Simulation summary

| Compound | Symmetry | Functional | Absorption of a small sphere in water (400 to 700 nm) [μm²/μm³] | Absorption of a small sphere in water (700 to 1350 nm) [μm²/μm³] |
|---|---|---|---|---|
| Ni4ZnCu3O12 | Im-3, cubic | r2SCAN+U | 19 | 11 |
| Rh9LaBa2 | R-3m, rhombohedral | r2SCAN | 15 | 3.9 |
| RhCrTa2 | P4/mmm, tetragonal | r2SCAN | 11 | 3.8 |
| PdMg4La | Pmma, orthorhombic | r2SCAN | 23 | 4.6 |
| Bi2PdLa | P4/nmm, tetragonal | r2SCAN+rVV10 | 19 | 7.5 |
| Zn17Sr2 | R-3m, rhombohedral | r2SCAN | 9.5 | 3.6 |
| Sn4ZnRh | I4/mcm, tetragonal | r2SCAN | 9.6 | 3.1 |
| Zn5Ga2Al4 | C2/m | r2SCAN | 5.3 | 1.5 |
| δ′-LiAl3 | Pm-3m | r2SCAN | 6.1 | 2.5 |
| Ba2Ir2Al3 | C2/m | r2SCAN | 21 | 6.4 |
| Pd2ErSi | Pnma, orthorhombic | r2SCAN | 17 | 5.0 |
| RuV3 | Immm, orthorhombic | r2SCAN | 8.3 | 3.5 |